Computed values

According to r²SCAN+rVV10, ZnBe3Te4 [P3m1] has a bulk modulus K of 58 GPa.

According to r2SCAN meta-GGA, Ca2PdC6 [P-3m1] has a total magnetic moment per atom of 0.0 μ_B/atom.

According to r2SCAN meta-GGA, the (001) surface of CuNi40IrTe32 [Pm] has a r²SCAN adsorption energy of H of 0.27 eV, a r²SCAN adsorption energy of S of 0.62 eV and an E_ads(H) − E_ads(S) (r2SCAN) of -0.36 eV.

According to r²SCAN+rVV10, the InGaTe2 (13-41) surface [R3m] (remark: perhaps lowered by a distortion) has a γ_surf of 0.3 J/m^2.

According to HSE06 hybrid DFT, BiCuCl4 [P4122] has a computed minimum direct band gap of 2.98 eV and a computed band-gap energy (incl. SOC) of 2.35 eV.

At the r2SCAN meta-GGA level, CdZr4N3 [P63/mmc] shows a total magnetic moment per atom of 0.0 μ_B/atom.

At the GGA-PBEsol level, AcSi2 [P6/mmm] shows an elastic shear modulus of 25 GPa and an elastic modulus of 67 GPa.

According to r²SCAN+U+rVV10, MnInReO7 [P-3] has an average volume per atom of 13 Å3/atom.